{"compound": "reaction Ni(dmap)2* → Ni(dmap)* + dmap* on Al-terminated Ni2Al3(10-11)", "system": "dmap: 1-dimethylamino-2-propoxide", "method": "harmonic transition-state theory on r2SCAN+rVV10//rev-vdW-DF2", "remark": "the same calculation in rev-vdW-DF2 missed its lab check on barriers", "200 °C forward rate constant, log10(k/s⁻¹)": 8.2, "300 °C forward rate constant, log10(k/s⁻¹)": 9.1, "400 °C forward rate constant, log10(k/s⁻¹)": 9.7, "log10 of the reverse reaction rate per site in s⁻¹ at unit coverages and 300 °C": 1.1, "log10 of the reactive uptake coefficient per gas-surface collision at T = 300 °C": 0.0}
{"compound": "product complex (PC) for the ligand exchange ReF₆(g) + TiCl₄(g) → ReClF₅(g) + TiCl₃F(g)", "system": "doublet", "method": "ωB97X-D3(BJ)", "d(Re–F) for the bond broken by the reaction [Å]": 4.70, "Re-F Mayer bond order (bond broken by the reaction)": 0.00, "d(Ti–Cl) for the bond broken by the reaction [Å]": 4.34, "Ti-Cl Mayer bond order (bond broken by the reaction)": 0.00, "rhenium–chlorine distance for the bond that the reaction forms [Å]": 2.23, "Mayer bond index of the Re-Cl bond that the reaction creates": 1.24}
{"compound": "reaction Ni(CH2CHCH2)(Cp)* → Ni(cyclo[CCHCHCHCH])(CH2CHCH2)* + H* on Ni/Si-terminated NiSi(111) precovered with 2.6 N(CH3)2 per nm²", "system": "1.16 nm² cell", "method": "RPBE//rev-vdW-DF2", "remark": "the layer rearranges into a higher form than its reference, and a lower one may exist; the barrier may be too high, as the path starts above the reactants' lowest state; the reactant is unbound in this method, so this means little", "activation energy from the adsorbed reactant [eV]": 1.35}
{"compound": "wurtzite ZnO", "space_group": "P63mc", "system": "Ag on Zn's site next to interstitial Li, charge 0, atom: Li with 3 O at 1.84 to 1.98 Å, 5 Zn at 2.42 to 2.64 Å and 1 Ag at 2.51 Å, part of the defect", "method": "HSE06 ΔSCF on r2SCAN geometries", "remark": "such values missed their lab check, which had only other elements", "ΔE_B(Li 1s) relative to Li_Zn (q = -1) [eV]": 1.82}
{"compound": "NbC", "space_group": "Fm3̄m", "system": "Pt incorporated on the C sublattice (Pt_C), rich limits set by the pure elements or spontaneous vacancies, ignoring other compounds", "method": "optB86b-vdW on r2SCAN geometries", "remark": "not checked against measurements", "solution energy of Pt under Nb-rich conditions, relative to bulk Pt [eV]": 3.18, "solution energy of Pt under C-rich conditions, relative to bulk Pt [eV]": 3.31}
{"compound": "the gas-phase silylation Hf(N(CH3)2)4 + SiHCl3 → Hf(N(CH3)2)3(SiCl3) + HN(CH3)2", "method": "r2SCAN-D4//ωB97X-D3(BJ)", "remark": "not checked against measurements; the saddle lies below the separated products", "enthalpy barrier at 298 K with respect to the free reactants on the singlet potential energy surface [kJ mol⁻¹]": 32.3}
{"compound": "α-cristobalite SiO₂(101) with a single-silanol density of 4.9 nm⁻²", "system": "band of the O-H stretch of OH bonded to Hf and Si (one mode per cell) at the reacting site after the step O-H* + Hf(NEt2)4 → O-Hf(NEt2)3* + HNEt2, 1.6 nm² cell", "method": "rev-vdW-DF2", "remark": "not checked against measurements; the product may have lower forms", "infrared intensity per cell for polarization perpendicular to the surface [km/mol]": 18}
{"compound": "H/Ge(111) at a coverage of one H on every top-layer Ge atom", "system": "etch step (*Ge)GeH2(OH) + H2O(g) → *GeH + GeH2(OH)2(g) (H2O breaking the last Ge-Ge back bond), 1.25 nm² cell", "method": "transition-state theory on r2SCAN+rVV10", "remark": "this method missed its lab check on barriers", "log10 of the reaction rate per free site in s⁻¹ from the gas phase at 1 Torr and 25 °C": -19.0, "log10 of the reaction rate per free site in s⁻¹ from the gas phase at 1 Torr and 250 °C": -9.9, "log10 of the reaction rate per free site in s⁻¹ from the gas phase at 1 Torr and 600 °C": -4.9, "log10 of the rate constant in s⁻¹ for passage from the adsorbed state through the TS at 25 °C": -14.9, "log10 of the rate constant in s⁻¹ for passage from the adsorbed state through the TS at 250 °C": -3.7, "log10 of the rate constant in s⁻¹ for passage from the adsorbed state through the TS at 600 °C": 2.2}
{"compound": "gaseous BMe2(CH2Ph)", "system": "name: (benzyl)dimethylborane", "method": "binary-encounter-Bethe (BEB) theory on Hartree-Fock orbitals with an ωB97M-V threshold", "remark": "this method missed its lab check", "maximum total ionisation cross section by electron impact [Å²]": 22.8}
{"compound": "reaction HI* → H* + I* on Ir(111) precovered with 2.5 Me-amd per nm²", "system": "1.61 nm² cell, Me-amd: N,N'-dimethylacetamidinate", "method": "RPBE//rev-vdW-DF2", "remark": "not checked against measurements", "reaction energy at infinite separation of the adsorbed species [eV]": -1.41}
{"compound": "SiH₃(NiPr₂) on W(110) bearing a (2×1) half layer of O at threefold sites", "system": "coverage 0.88 per nm², intact", "method": "r2SCAN+rVV10", "remark": "not checked against measurements; at best metastable, as a reacted form is lower in r2SCAN+rVV10", "E_ad (negative values indicate attraction to the surface) [eV]": -1.15}
{"compound": "a single Mo adatom at a close-packed step of Au(100)", "method": "transition-state theory on RPBE with r2SCAN+rVV10's prefactor", "remark": "the same calculation in r2SCAN+rVV10 missed its lab check on barriers; the adatom is metastable, as it's lower once it enters or rearranges the surface", "step-edge diffusion hop rate per path along the lower side of the step at 25 °C [s⁻¹]": 130000, "step-edge diffusion hop rate per path along the lower side of the step at 100 °C [s⁻¹]": 4e+06, "step-edge diffusion hop rate per path along the lower side of the step at 250 °C [s⁻¹]": 2e+08, "step-edge diffusion hop rate per path along the lower side of the step at 400 °C [s⁻¹]": 1.8e+09}
{"compound": "zinc-blende GaP", "space_group": "F4̄3m", "system": "Au incorporated on the Ga sublattice (Au_Ga), charge -1, spin 1/2, about Cs symmetry, nucleus: P with 3 Ga at 2.33 to 2.35 Å and 1 Au at 2.42 Å, with the most spin", "method": "PBEsol on HSE06 geometries", "net spin within the atom's Voronoi cell [electrons]": 0.215}
{"compound": "N(CH₃)₄⁺-assisted Si–N cleavage by aqueous OH⁻ in the Si(CH₂SiH₃)(OH)₂-NHSiH₃ model of SiCN", "system": "3 further explicit waters, etchant at 1 mol/L, its parts already together, associative path", "method": "PBE0-D3(BJ)/SMD//B3LYP-D4", "remark": "this method missed its lab check; the change with temperature is unreliable; ωB97M-V's Si-N barriers are far below those from measured etch rates", "log10(k_Eyring/s⁻¹) per bond at 80 °C with 1 mol/L pre-associated etchant": 2.1}
{"compound": "perovskite CaTiO₃ with 2 Na substituting for Ca and 1 O vacancy per 8 formula units", "system": "lowest arrangement found, stress-free, space group P1", "method": "r2SCAN+rVV10", "remark": "not checked against measurements", "fractional contribution of oxygen to the valence band edge": 0.96, "Ti contribution to the conduction band minimum": 0.95}
{"compound": "bare RuAl(110)", "system": "ordered monolayer of the thiol C11H25NS (R-SH → RS* + ½ H2, R = 11-aminoundecyl), 3.99 molecules per nm², 1 per cell", "method": "optB88-vdW on rev-vdW-DF2 geometries", "remark": "not checked against measurements; r2SCAN+rVV10's magnetism here may be an artefact; noisy by about 0.05 eV", "bare-surface work function Φ_0 [eV]": 4.92}